Within the Boltzmann equation for a metal (on r2SCAN's electron-phonon coupling, with PBEsol's spin-orbit correction), monoclinic Th2C2As in C2/c is found to have a mean free path of electrons at 300 K in r2SCAN, with any correction for spin-orbit coupling of 7.6 nm, a phonon-limited resistivity at 300 K in r2SCAN, with any correction for spin-orbit coupling of 53.66 μΩ cm, a resistivity at 300 K of a square wire 8 nm wide in r2SCAN, with any correction for spin-orbit coupling of 38.6 μΩ cm, a Drude lifetime of the electrons at 300 K in r2SCAN, with any correction for spin-orbit coupling of 10.9 fs, a ratio of the highest to the lowest resistivity by direction in r2SCAN, with any correction for spin-orbit coupling of 15.88 and a phonon-limited resistivity at 300 K along the best direction in r2SCAN, with any correction for spin-orbit coupling of 24.71 μΩ cm.
Within the Boltzmann equation for a metal (on r2SCAN's electron-phonon coupling, with PBEsol's spin-orbit correction), Pt7Sn in Fm-3m is found to have a mean free path of electrons at 300 K in r2SCAN, with any correction for spin-orbit coupling of 3.8 nm, a phonon-limited resistivity at 300 K in r2SCAN, with any correction for spin-orbit coupling of 33.30 μΩ cm, a resistivity at 300 K of a square wire 8 nm wide in r2SCAN, with any correction for spin-orbit coupling of 44.6 μΩ cm, a Drude lifetime of the electrons at 300 K in r2SCAN, with any correction for spin-orbit coupling of 10.0 fs, a ratio of the highest to the lowest resistivity by direction in r2SCAN, with any correction for spin-orbit coupling of 1.00 and a phonon-limited resistivity at 300 K along the best direction in r2SCAN, with any correction for spin-orbit coupling of 33.30 μΩ cm.
Within phonons alone in r2SCAN, at 300 K, Ti3AlO in Cmcm is found to have a mean free path of electrons at 300 K in r2SCAN, with any correction for spin-orbit coupling of 3.8 nm and a phonon-limited resistivity at 300 K of 48.96 μΩ cm.
Within the Boltzmann equation for a metal (on r2SCAN's electron-phonon coupling, with PBEsol's spin-orbit correction), trigonal Sc3Sb2S in P-3m1 is found to have a mean free path of electrons at 300 K in r2SCAN, with any correction for spin-orbit coupling of 6.4 nm, a phonon-limited resistivity at 300 K of 41.19 μΩ cm, a resistivity at 300 K of a square wire 8 nm wide in r2SCAN, with any correction for spin-orbit coupling of 56.8 μΩ cm, a Drude lifetime of the electrons at 300 K in r2SCAN, with any correction for spin-orbit coupling of 11.5 fs, a ratio of the highest to the lowest resistivity by direction in r2SCAN, with any correction for spin-orbit coupling of 2.17 and a phonon-limited resistivity at 300 K along the best direction in r2SCAN, with any correction for spin-orbit coupling of 33.78 μΩ cm.
Hf3SiN in Cmcm was studied in the Boltzmann equation for a metal (on r2SCAN's electron-phonon coupling, with PBEsol's spin-orbit correction), where its mean free path of electrons at 300 K in r2SCAN, with any correction for spin-orbit coupling equals 6.5 nm, its phonon-limited resistivity at 300 K equals 31.58 μΩ cm, its resistivity at 300 K of a square wire 8 nm wide in r2SCAN, with any correction for spin-orbit coupling equals 25.5 μΩ cm, its Drude lifetime of the electrons at 300 K in r2SCAN, with any correction for spin-orbit coupling equals 13.4 fs, its ratio of the highest to the lowest resistivity by direction in r2SCAN, with any correction for spin-orbit coupling equals 3.68 and its phonon-limited resistivity at 300 K along the best direction in r2SCAN, with any correction for spin-orbit coupling equals 17.74 μΩ cm.
Within the Boltzmann equation for a metal (on r2SCAN's electron-phonon coupling, with PBEsol's spin-orbit correction), VW3 in Fm-3m is found to have a mean free path of electrons at 300 K in r2SCAN, with any correction for spin-orbit coupling of 21.8 nm, a phonon-limited resistivity at 300 K in r2SCAN, with any correction for spin-orbit coupling of 5.12 μΩ cm, a resistivity at 300 K of a square wire 8 nm wide in r2SCAN, with any correction for spin-orbit coupling of 20.1 μΩ cm, a Drude lifetime of the electrons at 300 K in r2SCAN, with any correction for spin-orbit coupling of 23.3 fs, a ratio of the highest to the lowest resistivity by direction in r2SCAN, with any correction for spin-orbit coupling of 1.00 and a phonon-limited resistivity at 300 K along the best direction in r2SCAN, with any correction for spin-orbit coupling of 5.12 μΩ cm.
Within phonons alone in r2SCAN, at 300 K, monoclinic Y5SeS5 in C2/m is found to have a mean free path of electrons at 300 K in r2SCAN, with any correction for spin-orbit coupling of 7.4 nm and a phonon-limited resistivity at 300 K in r2SCAN, with any correction for spin-orbit coupling of 28.26 μΩ cm.
SrCaCd in P4/nmm was studied in phonons alone in r2SCAN, at 300 K, where its mean free path of electrons at 300 K in r2SCAN, with any correction for spin-orbit coupling equals 9.3 nm and its phonon-limited resistivity at 300 K in r2SCAN, with any correction for spin-orbit coupling equals 21.07 μΩ cm.
Y2Pd4P3 in I-4m2 was studied in phonons alone in r2SCAN, at 300 K, where its mean free path of electrons at 300 K in r2SCAN, with any correction for spin-orbit coupling equals 6.6 nm and its phonon-limited resistivity at 300 K equals 67.84 μΩ cm.
Within the Boltzmann equation for a metal (on r2SCAN's electron-phonon coupling, with PBEsol's spin-orbit correction), TaW3 in Fm-3m is found to have a mean free path of electrons at 300 K in r2SCAN, with any correction for spin-orbit coupling of 23.2 nm, a phonon-limited resistivity at 300 K of 5.05 μΩ cm, a resistivity at 300 K of a square wire 8 nm wide in r2SCAN, with any correction for spin-orbit coupling of 21.3 μΩ cm, a Drude lifetime of the electrons at 300 K in r2SCAN, with any correction for spin-orbit coupling of 22.2 fs, a ratio of the highest to the lowest resistivity by direction in r2SCAN, with any correction for spin-orbit coupling of 1.00 and a phonon-limited resistivity at 300 K along the best direction in r2SCAN, with any correction for spin-orbit coupling of 5.05 μΩ cm.
Within phonons alone in r2SCAN, at 300 K, orthorhombic BaSr2Zn4 in Immm is found to have a mean free path of electrons at 300 K in r2SCAN, with any correction for spin-orbit coupling of 4.7 nm and a phonon-limited resistivity at 300 K in r2SCAN, with any correction for spin-orbit coupling of 49.64 μΩ cm.
Within the Boltzmann equation for a metal (on r2SCAN's electron-phonon coupling, with PBEsol's spin-orbit correction), rhombohedral YThN2 in R-3m is found to have a mean free path of electrons at 300 K in r2SCAN, with any correction for spin-orbit coupling of 5.5 nm, a phonon-limited resistivity at 300 K of 29.48 μΩ cm, a resistivity at 300 K of a square wire 8 nm wide in r2SCAN, with any correction for spin-orbit coupling of 38.5 μΩ cm, a Drude lifetime of the electrons at 300 K in r2SCAN, with any correction for spin-orbit coupling of 6.4 fs, a ratio of the highest to the lowest resistivity by direction in r2SCAN, with any correction for spin-orbit coupling of 1.43 and a phonon-limited resistivity at 300 K along the best direction in r2SCAN, with any correction for spin-orbit coupling of 23.61 μΩ cm.
Within phonons alone in r2SCAN, at 300 K, tetragonal Mg2ZrCu in I4/mmm is found to have a mean free path of electrons at 300 K in r2SCAN, with any correction for spin-orbit coupling of 7.2 nm and a phonon-limited resistivity at 300 K of 36.31 μΩ cm.
tetragonal Nb3Au2 in I4/mmm was studied in the Boltzmann equation for a metal (on r2SCAN's electron-phonon coupling, with PBEsol's spin-orbit correction), where its mean free path of electrons at 300 K in r2SCAN, with any correction for spin-orbit coupling equals 4.8 nm, its phonon-limited resistivity at 300 K in r2SCAN, with any correction for spin-orbit coupling equals 31.87 μΩ cm, its resistivity at 300 K of a square wire 8 nm wide in r2SCAN, with any correction for spin-orbit coupling equals 40.3 μΩ cm, its Drude lifetime of the electrons at 300 K in r2SCAN, with any correction for spin-orbit coupling equals 8.9 fs, its ratio of the highest to the lowest resistivity by direction in r2SCAN, with any correction for spin-orbit coupling equals 1.61 and its phonon-limited resistivity at 300 K along the best direction in r2SCAN, with any correction for spin-orbit coupling equals 27.86 μΩ cm.
rhombohedral Ti2AsTe2 in R-3m was studied in the Boltzmann equation for a metal (on r2SCAN's electron-phonon coupling, with PBEsol's spin-orbit correction), where its mean free path of electrons at 300 K in r2SCAN, with any correction for spin-orbit coupling equals 4.3 nm, its phonon-limited resistivity at 300 K in r2SCAN, with any correction for spin-orbit coupling equals 59.01 μΩ cm, its resistivity at 300 K of a square wire 8 nm wide in r2SCAN, with any correction for spin-orbit coupling equals 59.3 μΩ cm, its Drude lifetime of the electrons at 300 K in r2SCAN, with any correction for spin-orbit coupling equals 9.5 fs, its ratio of the highest to the lowest resistivity by direction equals 5.98 and its phonon-limited resistivity at 300 K along the best direction equals 42.63 μΩ cm.
orthorhombic LaPdIn2 in Cmcm was studied in phonons alone in r2SCAN, at 300 K, where its mean free path of electrons at 300 K in r2SCAN, with any correction for spin-orbit coupling equals 2.7 nm and its phonon-limited resistivity at 300 K equals 78.12 μΩ cm.